Calculated properties

When a freestanding (110)-oriented rutile SnO₂ (P42/mnm) film 4 cation layers thick (2×1 in-plane cell, NH takes the place of 2 of the oxygen atoms per 43 Å² of each surface) is calculated with r2SCAN+rVV10 (remark: not checked against measurements), the surface energy (mean of both faces, relative to the crystal and free NH3 and H2O at 0 K) is 1.70 J/m2, the energy relative to the bulk rutile (P42/mnm) phase and free NH3 and H2O at 0 K is 568.5 meV per cation and the energy change from the bare film (per O replaced by NH, taking up NH3 and giving off H2O, negative if favorable) is 0.241 eV.
We ran PBEsol on r2SCAN+rVV10 geometries on a free-standing (111) slab of polar orthorhombic (Pca21) HfO₂ with 3 cation layers (polar along c, 1×2 lateral cell, O²⁻ excess on the positive face and equal deficit on the negative face, each 1 per 90 Å²) (remark: not checked against measurements) and found that its surface energy (mean of both faces) is 1.35 J/m2, its energy relative to the bulk monoclinic (P21/c) phase is 689.7 meV per cation, its energy of the crystal that it was cut from relative to the bulk monoclinic (P21/c) phase is 60.0 meV per cation, its energy change from the bare film (per pair of charges put on the faces, negative if favorable) is 0.023 eV and its vacuum level at the polarization's positive face minus that at its negative face is 0.19 eV.
When a free-standing (11-20) film of 2 cation layers cut from α (corundum, R-3c) Al2O3 (indexed on a 4.8 × 4.8 × 13.0 Å cell, bare) is calculated with r2SCAN+rVV10 (remark: not checked against measurements; it may have no barrier to the lower form; only metastable), the surface energy (mean of both faces) is 2.40 J/m2, the energy relative to the bulk α (corundum, R-3c) phase is 1333.9 meV per cation, the energy above the lowest structure found for this film is 273 meV per cation and the magnitude of the difference between its faces' vacuum levels is 0.00 eV.
We ran PBEsol on r2SCAN+rVV10 geometries on a free-standing (11-20) film of 10 cation layers cut from wurtzite (P63mc) ZnO (at -2% biaxial strain, bare) (remark: not checked against measurements) and found that its surface energy (mean of both faces, relative to the equally strained crystal) is 1.11 J/m2, its energy relative to the bulk wurtzite (P63mc) phase without strain is 205.7 meV per cation, its energy of the equally strained crystal that it was cut from relative to the bulk wurtzite (P63mc) phase without strain is 12.2 meV per cation and its magnitude of the difference between its faces' vacuum levels is 0.01 eV.
We ran r2SCAN+rVV10 on a free-standing (010) film of 6 cation layers cut from polar orthorhombic (Pca21) Hf0.5Zr0.5O2 (polar axis c, Hf and Zr in alternate planes, 1×2 cell, bare) (remark: not checked against measurements; it may have no barrier to the lower form; only metastable) and found that its surface energy (mean of both faces) is 2.20 J/m2, its energy relative to the bulk monoclinic (P21/c) phase is 647.0 meV per cation, its energy above the lowest structure found for this film is 87 meV per cation and its magnitude of the difference between its faces' vacuum levels is 0.00 eV.
When a freestanding (011̄2)-oriented α-Ga₂O₃ (corundum structure, R3̄c) film 4 cation layers thick (indexing cell: 5.0 × 5.0 × 13.4 Å, adsorbates: none) is calculated with r2SCAN on r2SCAN+rVV10 geometries (remark: not checked against measurements), the surface energy (mean of both faces) is 1.50 J/m2, the energy relative to the bulk β (C2/m) phase is 651.1 meV per cation, the energy of the crystal that it was cut from relative to the bulk β (C2/m) phase is 28.6 meV per cation and the magnitude of the difference between its faces' vacuum levels is 0.00 eV.
We ran PBEsol on r2SCAN+rVV10 geometries on a free-standing (110) film of 8 cation layers cut from monoclinic (P21/c) ZrO2 (at +1.5% biaxial strain, bare) (remark: not checked against measurements) and found that its surface energy (mean of both faces, relative to the equally strained crystal) is 1.33 J/m2, its energy relative to the bulk monoclinic (P21/c) phase without strain is 430.6 meV per cation, its energy of the equally strained crystal that it was cut from relative to the bulk monoclinic (P21/c) phase without strain is 18.6 meV per cation and its magnitude of the difference between its faces' vacuum levels is 0.00 eV.
We ran r2SCAN on r2SCAN+rVV10 geometries on a freestanding (010)-oriented brookite (Pbca) TiO₂ film 8 cation layers thick (indexing cell: 9.2 × 5.4 × 5.1 Å, adsorbates: none) (remark: not checked against measurements) and found that its surface energy (mean of both faces) is 1.06 J/m2 and its magnitude of the difference between its faces' vacuum levels is 0.01 eV.
We ran r2SCAN+rVV10//rev-vdW-DF2 on a (1 1 1) slab of IrAl intermetallic in Pm3̄m, cubic (outer planes as cut: Al/Ir/Al/Ir at depths of 0.0/0.9/1.7/2.6 Å) (remark: not checked against measurements) and found that its surface energy (at mid-range chemical potentials) is 2.34 J/m2.
When a (0 2 1) slab of zirconium silicide ZrSi₂ in Cmcm, orthorhombic (outer planes as cut: Si/Si/Si/Zr at depths of 0.0/0.9/1.3/2.0 Å, axes: 3.7 × 14.8 × 3.7 Å) is calculated with optB88-vdW//rev-vdW-DF2 (remark: not checked against measurements; the surface reconstructs far from this termination), the surface energy (at mid-range chemical potentials) is 1.73 J/m2.
When the (6-1-50) surface of Ru in P63/mmc (unreconstructed, terrace ending in a close pair of planes, vicinal to (10-10), lowest-energy edge termination in PBEsol, whose least coordinated atom is Ru with 7 neighbours) is calculated with LDA on rescaled PBEsol geometries (remark: not checked against measurements), the surface energy is 3.81 J/m2.
We ran LDA on r2SCAN+rVV10 geometries on a freestanding (110)-oriented rutile GeO₂ (P42/mnm) film 4 cation layers thick (under +2% biaxial strain, clean surfaces) (remark: not checked against measurements) and found that its surface energy (mean of both faces, relative to the equally strained crystal) is 1.28 J/m2, its energy relative to the bulk rutile (P42/mnm) phase without strain is 434.3 meV per cation, its energy of the equally strained crystal that it was cut from relative to the bulk rutile (P42/mnm) phase without strain is 62.2 meV per cation and its magnitude of the difference between its faces' vacuum levels is 0.00 eV.
We ran RPBE on rescaled PBEsol geometries on the (1 1 -1) surface of MoSi2 (C11b structure, unreconstructed, vicinal to (110), lowest-energy edge termination in PBEsol at midway chemical potentials, whose least coordinated atom is Si with 5 neighbours, with 1 more Si atom per period than the crystal and its terraces would have) (remark: not checked against measurements) and found that its surface energy (chemical potentials midway between the pure elements' limits) is 2.00 J/m2.
We ran optB88-vdW//rev-vdW-DF2 on the (100) surface of Rh2Si in Pnma (outer planes as cut: Si/Si/Rh/Rh at depths of 0.0/0.3/0.7/1.4 Å, axes: 5.5 × 3.9 × 7.4 Å) (remark: not checked against measurements) and found that its surface energy (at mid-range chemical potentials) is 2.05 J/m2.
We ran optB88-vdW//rev-vdW-DF2 on a (3 0 1) slab of cobalt silicide CoSi in P2₁3, cubic (outer planes as cut: Si/Si/Si2/Co at depths of 0.0/0.1/0.3/0.6 Å) (remark: not checked against measurements) and found that its surface energy (at mid-range chemical potentials) is 2.08 J/m2.
We ran r2SCAN on r2SCAN+rVV10 geometries on a free-standing (100) film of 6 cation layers cut from body-centred tetragonal (P42/mnm) GaN (orientation referred to a 5.5 Å × 5.5 Å × 3.2 Å cell, 2×1 periodic cell, after adsorption of 2 HF per 35 Å² on each face) (remark: not checked against measurements) and found that its surface energy (mean of both faces, relative to the crystal and free HF at 0 K) is -0.76 J/m2, its energy relative to the bulk wurtzite (P63mc) phase and free HF at 0 K is -24.1 meV per cation, its energy of the crystal that it was cut from relative to the bulk wurtzite (P63mc) phase is 112.8 meV per cation and its energy change from the bare film (per HF taken up, negative if favorable) is -2.231 eV.